DFT results

W-substituted In2O3 (Ia-3, 6.25% of the In sublattice, dopant concentration 1.9×10²¹ cm⁻³), neutral impurity under periodic boundary conditions, site surrounded by 6 O, site-symmetry group 2, cell held at the undoped r2SCAN lattice, without spin-orbit coupling by r2SCAN meta-GGA (remark: the same calculation in HSE06 missed its lab check; another form is close in energy, and other methods may prefer it) -> height of the Fermi level above the valence band top 3.434 eV, shift of the absorption edge to higher energy 1.800 eV, optical effective mass of electrons m*_opt 0.513 m0, unscreened Drude plasma energy 2.26 eV
elementary step Al(CH3)2F* + * → Al(CH3)F* + CH3* on Al-terminated Al3Ta(110) by harmonic transition-state theory on RPBE//rev-vdW-DF2 (remark: the saddle has no imaginary mode on a rigid slab) -> base-10 logarithm of the forward reaction rate constant in s⁻¹ at 200 °C 8.8, base-10 logarithm of the forward reaction rate constant in s⁻¹ at 300 °C 9.6, base-10 logarithm of the forward reaction rate constant in s⁻¹ at 400 °C 10.1, log10 of the site-normalized backward rate constant in s⁻¹ at unit coverages, 300 °C 8.9, log10 of the reactive sticking coefficient at 300 °C -2.6
tetragonal (P42/nmc) Hf0.5Zr0.5O2 with Y on 12.5% of the cation sites and compensating vacancies on 3.12% of the O sites, stress-free, one quasi-random Hf14Zr14Y4O62 cell by r²SCAN+rVV10 (remark: this method missed its lab check) -> one third of the trace of the static dielectric tensor at fixed strain 32.8, smallest eigenvalue of the static ε_r tensor at zero strain change 24.5, ε_2^S (static, ε_1^S ≤ ε_2^S ≤ ε_3^S, principal values) 34.3, largest principal static dielectric constant at fixed strain 39.7
N(CH3)3(ads) → CH3N(CH2)CH3(ads) + H(ads) on the Ir(111) surface by RPBE//rev-vdW-DF2 -> activation barrier relative to the adsorbed reactant 0.90 eV, E_TS relative to the gas-phase reactant 0.74 eV